First-principles data

elementary step *Al(N(CH3)2)3Cl → *Al(N(CH3)2)3 + *Cl over the Al-terminated NiAl (100) facet
functional: rev-vdW-DF2
remark: this method missed its lab check; DFT didn't follow the whole path
activation energy from the adsorbed reactant: 0.53 eV

breakdown of surface-bound Al(CH3)2Cl to adsorbed Al(CH3)Cl and CH3 fragments on Al-terminated θ-CuAl2(001) precovered with 8.2 × 10¹⁴ Cl atoms/cm², 1.46 nm² cell
functional: rev-vdW-DF2
remark: this method missed its lab check on clean surfaces' barriers; the surface itself rearranges; the layer rearranges into a higher form than its reference, and a lower one may exist; only an estimate, as no saddle converged
activation energy from the adsorbed reactant: 1.85 eV
apparent activation barrier, referenced to the gas-phase reactant: 1.43 eV

the reaction SiHCl3* → SiCl3* + H* on Si-terminated MnP-type RhSi(011) (axes b < a < c) precovered with 12.6 Si per nm², 1.58 nm² cell
functional: rev-vdW-DF2
remark: this method missed its lab check on clean surfaces' barriers; the search may have missed a lower arrangement of the layer
activation energy from the adsorbed reactant: 0.35 eV
apparent activation barrier, referenced to the gas-phase reactant: -0.09 eV

reaction Ru(CH2CHCH2)2(cod)* → Ru(CH2CHCH2)(cod)* + CH2CHCH2* on Ru(0001) precovered with 10.1 H per nm², 1.59 nm² cell, cod: 1,5-cyclooctadiene
functional: RPBE//rev-vdW-DF2
remark: the search may have missed a lower arrangement of the layer; the reactant is unbound in this method, so this means little
activation energy from the adsorbed reactant: 0.63 eV

cleavage of Si3H8* into SiH3SiHSiH3* + H* on a tetragonal WSi2(112) slab terminated by Si and pre-covered by 9.6 CO per nm², 1.24 nm² cell
functional: rev-vdW-DF2
remark: this method missed its lab check on clean surfaces' barriers; the surface itself rearranges; the layer rearranges into a lower form than its reference; the layer has a lower arrangement that the search missed; counts from the reactant's rearranged layer; the top may be too high, as its layer is in a higher form than the reactant's; the search may have missed a lower arrangement of the layer; may include a further rebuilding of the surface; the layer is metastable; the top lies below the separated reactants or products
activation energy from the adsorbed reactant: 1.35 eV

elementary step CoCl2* → CoCl* + Cl* on CoAl(110) (Al/Co termination, H precoverage 6.6 nm⁻²), 0.91 nm² cell
functional: rev-vdW-DF2
remark: this method missed its lab check on clean surfaces' barriers; the saddle is mainly another motion than the bond's breaking; the top lies below the separated reactants or products
activation energy from the adsorbed reactant: -0.03 eV
Ea of the reverse step, with the products adsorbed apart as the reference: 0.51 eV
apparent activation barrier, referenced to the gas-phase reactant: -2.77 eV

CH3I(ads) → CH3(ads) + I(ads) on tetragonal MoSi2(110) (Mo/Si termination)
functional: r2SCAN+rVV10//rev-vdW-DF2
remark: the same calculation in rev-vdW-DF2 missed its lab check
activation energy from the adsorbed reactant: 0.74 eV
apparent activation barrier, referenced to the gas-phase reactant: -0.33 eV

Mo(NH)I3* decomposition to MoNI3* + H* over Mo/N-terminated β-Mo2N(001)
functional: optB88-vdW//rev-vdW-DF2
remark: the same calculation in rev-vdW-DF2 missed its lab check; the program warned about an electronic state; further bonds break past the saddle
activation energy from the adsorbed reactant: 1.05 eV

the reaction RhCl(CO)2* → Rh(CO)2* + Cl* on Rh(100)
functional: optB88-vdW//rev-vdW-DF2
remark: the same calculation in rev-vdW-DF2 missed its lab check; it probably has a faster way to split
activation energy from the adsorbed reactant: 0.10 eV
apparent activation barrier, referenced to the gas-phase reactant: -3.88 eV

MoO2I2* dissociation to MoOI2* + O* on I/Mo(110) with 5.3 I atoms/nm², 1.12 nm² cell
functional: rev-vdW-DF2
remark: this method missed its lab check on clean surfaces' barriers; the layer rearranges into a higher form than its reference, and a lower one may exist; the barrier may be too high, as the path starts above the reactants' lowest state
activation energy from the adsorbed reactant: 1.03 eV

SiH3Cl* → SiH2Cl* + H* over Si-terminated NiSi2(111) in the presence of 1.7 PF3 per nm², 1.15 nm² cell
functional: r2SCAN+rVV10//rev-vdW-DF2
remark: the same calculation in rev-vdW-DF2 missed its lab check on clean surfaces' barriers
activation energy from the adsorbed reactant: 0.59 eV
apparent activation barrier, referenced to the gas-phase reactant: 0.29 eV
coverage-induced shift of the transition-state energy from its clean-surface value, both relative to the gas phase: 0.03 eV

cleavage of adsorbed SiH2Cl2 to adsorbed SiH2Cl plus adsorbed Cl on Ru/Si-terminated CsCl-type RuSi(110) precovered to 6.2 CO per nm², 0.97 nm² cell
functional: rev-vdW-DF2
remark: this method missed its lab check on clean surfaces' barriers
activation energy from the adsorbed reactant: 0.94 eV
apparent activation barrier, referenced to the gas-phase reactant: -0.19 eV
coverage-induced shift of the transition-state energy from its clean-surface value, both relative to the gas phase: 0.56 eV